Computed values

HSE06-D3(BJ)//r²SCAN+rVV10 with a CCSD(T) cluster correction predicts that the reaction O-MoCl4* + MeOH → O-MoCl3(OMe)* + HCl (co-reactant's ligand exchange; following O-H* + MoCl5 → O-MoCl4* + HCl; the grafted Mo is bonded to one O of the surface) on α-cristobalite SiO2(101) with 4.9 single silanols per nm² (1.63 nm² cell) (remark: not checked against measurements) has an adsorption energy before reaction (negative if bound) of -1.13 eV, a reaction energy (from the separated reactants to the separated products) of 0.07 eV, a reaction energy (from the separated reactants to the adsorbed products, before desorption) of -0.36 eV and a desorption energy of the gaseous product of 0.43 eV.

HSE06-D3(BJ)//r²SCAN+rVV10 with a CCSD(T) cluster correction predicts that the reaction GeH4(g) → GeH3* + H* (dissociative adsorption) at two bonded surface atoms (bare Si and bare Si) on otherwise hydrogen-terminated Si(110) surface (1.25 nm² surface cell) (remark: not checked against measurements) has an adsorption energy before reaction (negative if bound) of -0.34 eV and a reaction energy (from the separated reactants to the product) of -2.53 eV.